Computed values

Task: estimate the r2SCAN+rVV10 result for CaKBr3 (Pnma, #62).
Answer: E_form -2.20 eV/atom